Simulation summary

Compound  Space group  Theory  ε_2 at 0.5 eV excluding the intraband (Drude) term  ε_2 at 0.75 eV excluding the intraband (Drude) term  ε_2 at 1 eV excluding the intraband (Drude) term  ε_2 at 1.25 eV excluding the intraband (Drude) term  ε_2 at 1.5 eV excluding the intraband (Drude) term  ε_2 at 2 eV excluding the intraband (Drude) term
BFe2Ga2Y  P4/mmm, #123  r2SCAN meta-GGA  77  45  32  22  18  14